Computed values

LDA gives a neutral hydrogen interstitial in SnPbSTe (P-1, no. 2) (32-atom cell) a calculated E_LUMO − E_HOMO of 0.000 eV.